{"formula": "SnB2O3F2", "sg": "P31m", "case": "Ge substituting for Sn, 1 in 8", "xc": "PBEsol", "remark": "doubtful: it includes the strain energy of another functional's geometry", "energy of substitution [eV]": 0.67}
{"formula": "Al6As4GaP3", "sg": "#12", "case": "Mg-for-Al substitution (next to 5 As and 1 P), 1 in 18", "xc": "PBEsol", "energy of substitution [eV]": -0.18}
{"formula": "Mg5NiPd4", "sg": "#123", "case": "Fe-for-Pd substitution (next to 8 Mg, 1 Ni and 5 Pd), 1 in 16", "xc": "PET-OMat-S (machine-learned potential)", "energy of substitution [eV]": 2.57}
{"formula": "CaPdSi", "sg": "P21/c", "case": "Co substituting for Pd, 1 in 8", "xc": "r2SCAN", "energy of substitution [eV]": 1.41}
{"formula": "CuIrRhSi", "sg": "#216", "case": "Pd-for-Cu substitution, 1 in 8", "xc": "HSE06", "energy of substitution [eV]": 1.24}
{"formula": "Hf3N8Sc5", "sg": "#166", "case": "B-for-N substitution (next to 3 Hf and 3 Sc), 1 in 16", "xc": "PET-OMat-S (machine-learned potential)", "energy of substitution [eV]": 3.50}
{"formula": "1T-hafnium ditelluride", "case": "Cd-for-Hf substitution, 1 in 9", "xc": "PET-OMat-S (machine-learned potential)", "remark": "doubtful: it includes the strain energy of another functional's geometry", "energy of substitution [eV]": 2.60}
{"formula": "AsGa2P", "sg": "#6", "case": "Se-for-P substitution (site 1 of 4), 1 in 8", "xc": "r2SCAN", "remark": "doubtful", "energy of substitution [eV]": 0.78}